compound	space group	system	method	remark	result	expt.
GaAlSb2	Ima2	-	PBE	doubtful: the gap is so narrow that the bands may be inverted	direction-averaged hole mass m_h (harmonic mean) 0.051 m0	-
ruthenium (Ru)	-	ε_biax = +0.5% in the (0001) plane	EAM (force field)	without LO-TO splitting	ω_max(Γ) 322 cm^-1	-
In2GaN2As	Imm2, orthorhombic	-	PET-OMAD-S+D3(BJ) (machine-learned potential)	-	Debye temperature Θ_D from the average sound velocity 332.7 K	-
indium monotelluride (InTe)	P-6m2, hexagonal	ε_biax = -1.5% in the (0001) plane	PBE+D3(BJ)	-	strain component in the direction normal to (0001) 1.125 %	-
InGaAlP3	P3m1	-2.25% uniaxial strain along [1-100]	PBE	-	E_strained − E_unstrained 3.976 meV per atom; σ (uniaxial, tension positive) -2.451 GPa	-
wurtzite aluminum antimonide	P6_3mc, hexagonal	-	WC	-	theoretical minimum vertical band gap 1.019 eV	AlSb (zincblende, F-43m): smallest direct gap 2.3 eV (0 K, at zone centre)
SrSnBi2	I4/mmm, tetragonal	uniaxial [110] strain of -1.6%	PBEsol	-	theoretical band gap 0.00 eV	-
AsGa2N3	Imm2, orthorhombic	-	HSE06	doubtful: the step to a band edge, which was taken from another method's bands, may not hold here	theoretical band gap 0.74 eV	-
wurtzite mercury sulfide	-	-	Stillinger-Weber (force field)	-	elastic stiffness c44 21.88 GPa; isotropic Poisson ratio (VRH) 0.342; longitudinal wave velocity of the polycrystalline aggregate 3.623 km/s; speed of sound (shear waves, polycrystal) 1.776 km/s; Debye temperature Θ_D from the average sound velocity 202.7 K	HgS (cinnabar, P3121): longitudinal speed of sound 2.4 km/s, transverse speed of sound 1.27 km/s; HgS (phase not stated): Debye temperature 152 K (calorimetric, extrapolated to 0 K)
HfMnGe	P-62m, hexagonal	-	r2SCAN	-	magnetization M 0.89 Bohr magnetons per atom	-
A15 trichromium silicide	-	-	r2SCAN	-	density of states within about 0.2 eV of the Fermi energy 0.652 states/eV per atom	-
In3GaN4	P3m1	+1% biaxial strain in the (0001) plane	SCAN	doubtful: the gap is so narrow that the bands may be crossed or inverted	theoretical minimum vertical band gap 0.072 eV	-